Computed values

When TiNi6Pt4ZnAl8 [P4/mmm] is calculated with r2SCAN, the enthalpy of formation is -0.77 eV per atom.

When AlTaO4 [C2/m] is calculated with r2SCANh, the enthalpy of formation is -3.22 eV per atom.

When WSi3 [Cmcm] is calculated with r2SCAN, the enthalpy of formation is 0.07 eV per atom.

We ran HSE06 on Ba16TiOsW6O40 [P1] and found that its enthalpy of formation is -2.64 eV per atom.